Computed values

When RuCp2 on bare Ti(0001) (molecular adsorption, coverage 0.84 nm⁻²) is calculated with r2SCAN+rVV10 (remark: partly dissociated, with a bond stretched by over 18%; may include a change of the slab's magnetic state; the slab's magnetism is unchecked; the slab's magnetism is probably much exaggerated; at best metastable, as a reacted form is lower in r2SCAN+rVV10; some Bader basins are ill defined), the net Bader charge on the adsorbate is -3.15 e.

When aluminum-doped SiGe (F-43m) with a dopant concentration of 3.7×10²⁰ atoms/cm³ (1.56% of the germanium replaced) (ordered alloy, periodically repeated neutral dopants, lattice constants fixed at the undoped r2SCAN values, no SOC) is calculated with LAK on r2SCAN geometries (remark: not checked against measurements), the number of free holes per dopant is 1.